First-principles data

Q: What does HISS give for a regular Ge-Ge bond with added H near the interface of GeO2 on Ge(001) (1.1 Å into the Ge from interface 1) (remark: one site in one model; the passivant doesn't stay bonded at the defect; not checked against measurements)?
A: The binding energy relative to an isolated H atom with the Fermi level at the Ge valence band maximum (positive = bound) is 2.56 eV.

Q: What does ωB97M-V/SMD//B3LYP-D4 with no outer waters give for [Ni(C6H18N4)(H2O)2]²⁺ dissolved in water (octahedral, triplet, ligand bound by 4 amine N; ligand, in any protonation state: triethylenetetramine)?
A: The minimum Ni–N(amine) Wiberg bond order is 0.21, the max WBI(Ni–N_amine) to the ligand is 0.22 and the Ni–OH₂ bond order (Wiberg) is 0.13.

Q: What does harmonic transition-state theory on rev-vdW-DF2 give for the reaction HCl* → Cl* + H* on Si-terminated NbSi2(10-12) precovered with 5.2 Cl per nm² (1.53 nm² cell) (remark: this method missed its lab check on clean surfaces' barriers; any barrier to entering the layer is left out)?
A: The log10 of the reactive uptake coefficient at 300 °C, excluding site blocking by the layer is -1.4.

Task: estimate the HSE06 on r²SCAN geometries result for an In atom (neighbours O at 2.09, 2.15, 2.21 and 2.32 Å; nearest metal Zn at 2.86 Å; 1.78 Å from the defect) with the most spin in its sphere at an O vacancy with one H 3.4 Å away (charge 0; as H on metal; the missing O was bonded to 1 In, 2 Ga and 1 Zn; the metals nearest to the vacant site are In at 1.8 Å, Zn at 2.0 Å, Ga at 2.5 Å, Ga at 3.2 Å and Ga at 3.3 Å) in non-crystalline In–Ga–Zn oxide with [In]:[Ga]:[Zn] = 1:2:1 (remark: not checked against measurements; a learned potential made the glass; this method's Ga and In couplings were 30 to 70% too small in two measured radicals; the isotropic part lacks core polarization; this form is never the stable one in HSE06).
Answer: isotropic hyperfine interaction with the indium-115 nucleus 5349 MHz, principal hyperfine parameter A_ii of ¹¹⁵In (smallest in magnitude) 5234 MHz, ¹¹⁵In HFCC (intermediate-magnitude principal component) 5237 MHz and ¹¹⁵In A-tensor principal value (largest by absolute value) 5576 MHz

Q: What does LAK on r²SCAN geometries give for an O atom (bonded to 1 Ga and 3 Zn at 1.83 to 2.31 Å) in amorphous Ga-Zn mixed oxide with a molar Ga-to-Zn ratio of 1:1 (melt-quench model no. 3, without defects) (remark: such values missed their lab check; a learned potential made the glass)?
A: The ¹⁷O quadrupolar coupling constant C_Q is -3.59 MHz.

Q: What does r²SCAN with half a core hole give for an O atom (neighbours Ga at 1.87 Å (which has 4 O), Zn at 2.00 Å (4 O), Zn at 2.06 Å (3 O), Zn at 2.08 Å (4 O)) in amorphous Ga-Zn oxide (Ga:Zn = 1:5) (defect-free, quenched sample 1, 1 eV broadening, energy scale calibrated to ZnO's measured peak) (remark: not checked against measurements; a learned potential made the glass)?
A: The absorption cross-section at the only O K-edge peak is 1.40 Mb.

Q: What does HSE06 give for interstitial H near the Si3N4/GaN interfaces on both polar faces (z = 2.7 Å into the a-Si3N4 from interface 1, GaN Ga face (0001) against amorphous Si3N4, coordination 1 N (q = +2) and 1 Si (q = -1)) (remark: one site in one model; the H stays a proton, with its electrons on the stack's own atoms)?
A: The M_tot (spin) for charge state 0 is 1 Bohr magnetons, the d_min of the H atom (bond to N, q = 0) is 1.019 Å, the intrinsic atomic orbital charge, H atom, q = 0 is 0.29 e and the largest atomic Hirshfeld spin population, on Si, charge state 0 is 0.47 Bohr magnetons.

Q: What does r2SCAN give for AsB (space group F-43m, #216) ((110) equi-biaxial tensile straining with free Poisson relaxation perpendicular to the plane) (remark: on a k-mesh that may miss the band edges)?
A: The calculated band gap at 10% biaxial strain is 0.99 eV, the calculated band gap at 12% biaxial strain is 0.83 eV, the calculated band gap at 14% biaxial strain is 0.68 eV, the calculated band gap at 16% biaxial strain is 0.26 eV, the calculated band gap at 18% biaxial strain is 0.00 eV and the calculated band gap at 20% biaxial strain is 0.00 eV.

Task: estimate the HSE06 on r²SCAN geometries result for an O atom (bonded to 1 In, 1 Ga and 1 Zn; 3.28 Å from the defect) at an O vacancy holding one H (charge -1; as H on metal; the missing O was bonded to 1 In and 3 Zn; nearest metals Zn at 1.7 Å, Zn at 1.9 Å, Zn at 2.0 Å, In at 2.4 Å and Zn at 3.6 Å) in non-crystalline In–Ga–Zn oxide with [In]:[Ga]:[Zn] = 1:1:4 (remark: such values missed their lab check; a learned potential made the glass; it may ionize in a larger cell; metals trap two of the electrons, and in HSE06 such forms are almost never as stable as charge +1; includes a lasting rearrangement of the glass).
Answer: ¹⁷O quadrupolar coupling constant C_Q 4.10 MHz

Task: estimate the PBEsol on r²SCAN geometries result for cadmium at an interstitial site in Si2W (space group I4/mmm, #139) (remark: not checked against measurements; may not be converged with the cell's size; a lower, disordered structure isn't counted; it pushes an atom of Si off its site).
Answer: E_sol(Cd) vs. bulk Cd 8.08 eV

Task: estimate the HSE06 result for Ge on Si's site next to Se on Si's site in diamond cubic Si (space group Fd-3m) (charge +1, spin 1/2, about C3v symmetry, nucleus: Si with 4 Si at 2.35 to 2.36 Å, 7.93 Å from the atom with the most spin, mean of 3 alike) (remark: probably depends on the cell's size; the isotropic part lacks core polarization).
Answer: ²⁹Si HFC A_xx (principal value of smallest magnitude) -9.33 MHz, ²⁹Si A-tensor principal component of second-largest magnitude -9.99 MHz and largest-magnitude principal component of A(²⁹Si) -11.3 MHz

Task: estimate the PW6B95-D3(BJ)//ωB97X-D3(BJ) result for the gas-phase protolysis Rh(NH2)F5 + NH3 → Rh(NH2)2F4 + HF (remark: the same calculation in ωB97M-V missed its lab check on transition metals' reaction enthalpies; spin-contaminated).
Answer: enthalpy of reaction at 298 K -133.4 kJ mol⁻¹

Q: What does PBE0-D3(BJ)/SMD//B3LYP-D4 give for the aqueous cleavage of the Si-O bond of Si(OH)-O at a corner of the cube Si8O12, whose other corners bear H (a cluster model of SiO2) by HF (3 further explicit waters, etchant at 1 mol/L, associative path) (remark: this method missed its lab check; the change with temperature is unreliable)?
A: The decadic logarithm of the Eyring–Polanyi rate per bond in s⁻¹ at 80 °C with etchant at 1 mol dm⁻³ is 1.8.

Task: estimate the optB86b-vdW on r²SCAN geometries result for vacancy-mediated migration of yttrium in AlCTi2 (space group P63/mmc, #194) (on the Al sublattice, in a pair with one Al vacancy) (remark: not checked against measurements; activation energies built on it missed their lab check).
Answer: migration energy in the (001) plane 0.81 eV and energy of the highest solute–vacancy exchange transition state above the lowest-energy solute–vacancy pair 0.37 eV

Q: What does HSE06-D3(BJ)//r²SCAN+rVV10 give for the reaction O-H* + ZrCp(NMe2)3 → O-Zr(C5H5)(NMe2)2* + HNMe2 (first ligand exchange) on amorphous InGaZnO4 surface with 6.9 OH groups per square nanometer (cell area 1.16 nm²) (remark: not checked against measurements; one patch of a glass that a learned potential made)?
A: The reactant adsorption energy (negative if bound) is -2.55 eV, the ΔE_rxn (separated reactants → separated products) is -1.66 eV, the ΔE from infinitely separated reactants to infinitely separated products for the best of the sites tested is -2.59 eV, the reaction energy ΔE from non-interacting reactants to adsorbed products, desorption not included is -2.03 eV and the ΔE for desorption of the volatile product is 0.37 eV.

Q: What does r²SCAN ΔSCF on r²SCAN+rVV10 geometries give for a C atom (in C4F5; bonded to C and F, and to O of the surface) of reacted hexafluorobutadiene (split into F (on Hf) and C4F5 (on O)) on hydroxylated (-111) facet of m-HfO2 bearing 2.3 terminal and 2.3 bridging OH groups plus 2.3 adsorbed H2O per nm² (surface coverage 0.76 nm⁻²) (remark: its lab check passed, but had no case like this; other products may be lower)?
A: The E_B(C 1s) (adsorbate-free surface E_vac = 0, calibrated to one experimental line) is 293.19 eV.

Task: estimate the r²SCAN+rVV10 result for the band of the rock of SH2 bonded to Zn (mixed with the wag of SH2 bonded to Zn; the higher in wavenumber of 2 such; one mode per cell) at the reacting site before the step S-H* + HfCl4 → S-HfCl3* + HCl on ZB ZnS(110) at a coverage of 1 H2S per top-layer Zn (2/3 as H2S*, 1/3 as SH* + H*) (1.2 nm² surface cell).
Answer: weight of the assigned motion in the band 60 %

Task: estimate the ωB97M-V//ωB97X-D3(BJ) result for the reactant complex of the gas-phase ligand exchange TaH2I3 + BH3 → TaH3I2 + BH2I (singlet) (remark: not checked against measurements).
Answer: enthalpy minus the summed enthalpies of the isolated reactants, all at 298 K -172.9 kJ mol⁻¹

Task: estimate the HSE06-D3(BJ) on r²SCAN+rVV10 geometries result for one H atom on free-standing monolayer h-BN with a four-atom hole (one B and its three neighbours) (remark: barely checked against measurements).
Answer: BE at the most stable site (vs. gas-phase atom, positive if bound) 1.70 eV, E(adsorbed) − E(sheet) − ½E(H2), deepest site 0.56 eV and ΔE_trap at the deepest site (relative to a pristine-sheet adatom, negative if trapped) -1.67 eV

Task: estimate the transition-state theory on PBEsol result for an isolated V adatom at a close-packed step of the V(110) surface (remark: the same calculation in r2SCAN+rVV10 missed its lab check on barriers; functionals disagree on its spin).
Answer: hopping rate per path for step descent at 25 °C 4.2e-09 s⁻¹, hopping rate per path for step descent at 100 °C 6.5e-05 s⁻¹, hopping rate per path for step descent at 250 °C 3.9 s⁻¹ and hopping rate per path for step descent at 400 °C 1700 s⁻¹

Q: What does HSE06 give for substitutional zirconium on the gallium site adjacent to a gallium vacancy in beta-Ga2O3 (space group C2/m, #12) (global-minimum configuration found for each charge state) (remark: not checked against measurements)?
A: The Ω_rel at q = 0 is 4.9 Å³.

Q: What does r2SCAN give for Ge on In's site at the P core of the perfect 60° dislocation in InP (space group F-43m) (Burgers vector 1/2⟨110⟩, line along ⟨110⟩, glide plane (111), core structure: glide set, with a 5/7 ring and a single period, one defect per 16.7 Å of line)?
A: The nearest-neighbor distance of Ge in bulk, q = +1 is 2.38 Å and the Löwdin atomic charge on Ge in the bulk (q = +1) is 0.35 e.

Task: estimate the PBEsol result for chemical (antisite) disorder in AlCo (space group Pm-3m, #221) (Bragg–Williams order parameter 0.51, with 1 for perfect order and 0 for complete disorder, initialized ferromagnetically) (remark: a cell changed shape, which a film might not allow).
Answer: typical Al–Al nearest-neighbor distance 2.57 Å, typical distance d(Al–Co) to the closest Co atom 2.38 Å and typical Co–Co nearest-neighbor distance 2.47 Å

Task: estimate the HSE06 on r²SCAN geometries result for a Ga atom (bonded to 4 O; 3.33 Å from the defect) at an O vacancy (charge 0; the missing O was bonded to 1 In and 2 Ga; nearest metals Ga at 1.4 Å, In at 2.0 Å, Ga at 2.7 Å, Ga at 2.9 Å and Ga at 3.3 Å) in amorphous In-Ga mixed oxide with a molar In-to-Ga ratio of 1:5 (remark: such values missed their lab check; a learned potential made the glass).
Answer: ⁷¹Ga C_Q -20.6 MHz